tetragonal BaCaIn2Al2Te8 (P422), (001)-plane biaxial strain: -3% / DFT (r2SCAN) / min. optical phonon freq. at Γ (imag. as negative) 42.39 cm⁻¹
trigonal ZrAg5O3 (P31m) / DFT (r2SCAN) / min. optical phonon freq. at Γ (imag. as negative) 52.64 cm⁻¹
tetragonal Na4Be4As3P (I4mm) / AM05 / directionally averaged hole effective mass (harmonic mean) 0.294 m_e
monoclinic SnHg4S2Te3 (Cm) / DFT (PBEsol) / average Hg-site bond length (first coordination sphere) 2.937 Å
orthorhombic InAu2Bi (Pmmn) / DFT (r2SCAN) / computed band-gap energy 0.00 eV
tetragonal SiGe3O8 (P-4), (001)-plane biaxial strain: -1.2% / DFT (r2SCAN) / mean atomic volume 15.4 Å3/atom
chalcopyrite MgSiN2 (I-42d), +1% biaxial strain in the (001) plane / DFT (r2SCAN) / mean atomic volume 10.6 Å3/atom
rhombohedral La2OSeF2 (R-3m) / DFT (PBEsol) / min. optical phonon freq. at Γ (imag. as negative) 55.66 cm⁻¹ / one-third of the trace of the high-frequency dielectric tensor 5.027 / zero-frequency electronic refractive index (directional average) 2.242 / Δn (ne − no) -0.056
monoclinic Au2Al (C2/m) / DFT (r2SCAN) / mean density of states in a window of roughly ±0.2 eV centred on EF 0.229 states/eV per atom
rhombohedral SrCa3Ag6Ga2 (R3m) / N12 / formation enthalpy -0.25 eV/atom
rhombohedral Sn3TeSe5 (R3), (0001)-plane biaxial strain: -0.75% / DD-r2SCANH / computed band-gap energy 1.01 eV
tetragonal Y2HfIn3 (P4/mmm) / DFT (PBEsol) / electrical resistivity at 300 K 30.4 μΩ·cm
cubic VCr3 (Fm-3m) / DFT (r2SCAN) / mean density of states in a window of roughly ±0.2 eV centred on EF 0.521 states/eV per atom / avg. Fermi velocity vF 5.452 10⁵ m/s / Voigt–Reuss–Hill shear modulus 107.8 GPa / aggregate Young's modulus Y (VRH) 284.6 GPa / elastic tensor component C11 502.8 GPa / elastic tensor component C12 144.6 GPa
orthorhombic Cd2SeTe (Pmn2_1) / TPSS / formation enthalpy -0.49 eV/atom
La2YGe (P4/mmm) / hybrid DFT (HSE06) / bulk modulus 47 GPa
tetragonal Cs4RbCuO2Te (P4/mmm), under +2.25% shear between [110] and [001] / DFT (PBEsol) / E(ε) − E(0) 0.274 meV per atom / σ_shear 0.111 GPa
La2AlGa (Amm2) / MS0 / formation enthalpy -0.52 eV/atom
Ni5Au (P4/mmm) / PET-OMat-S (machine-learned potential) / Voigt–Reuss–Hill shear modulus 63.09 GPa / aggregate Young's modulus Y (VRH) 170.1 GPa / elastic tensor component C11 279.8 GPa / elastic tensor component C12 131.7 GPa / elastic tensor component C13 167.1 GPa / elastic tensor component C33 201.4 GPa
cubic TaTiMn4 (F-43m) / DFT-LDA / magnetization M 0.00 μB per atom
Cu5Ge (R32) / DFT (PBEsol) / mean atomic volume 11.9 Å3/atom
tetragonal Au2MgSiTe4 (I-4) / WC (remark: without LO-TO splitting) / highest Γ-point phonon frequency 331 cm⁻¹
Ti2HfGa5 (I4mm), on the lattice of Sc2HfGa5 / hybrid DFT (HSE06) / computed band-gap energy 0.00 eV
trigonal Au2CrO2 (P-3m1), (0001)-plane biaxial strain: -0.5% / WC / electron spin polarization in an energy window around EF 86.60 % / max. atomic spin moment ms 2.354 μB
cubic CrMo (Fd-3m) / DFT (r2SCAN) / min. optical phonon freq. at Γ (imag. as negative) 190.3 cm⁻¹
Nb2CrRu (Fm-3m) / N12-SX / computed band-gap energy 0.00 eV
Al2B3N4P (Imm2) / PET-OMAD-S (machine-learned potential) / bulk modulus 229 GPa
SiC (P-6m2), +1% uniaxial strain along [11-20] / r2SCAN+rVV10 / average transverse strain -0.199 %
monoclinic AlGaSe2 (Cm) / HSE06+D3(BJ) / formation enthalpy -0.72 eV/atom
tetragonal TiGe (P4/mmm) / DFT (r2SCAN) / min. optical phonon freq. at Γ (imag. as negative) 146.3 cm⁻¹
tetragonal La2YSn (P4/mmm) / DFT-LDA / computed band-gap energy 0.00 eV
cubic RuGaGe (F-43m) / HISS / bulk modulus 156 GPa
rhombohedral Lu2NO (R-3m) / hybrid DFT (HSE06) / formation enthalpy -2.39 eV/atom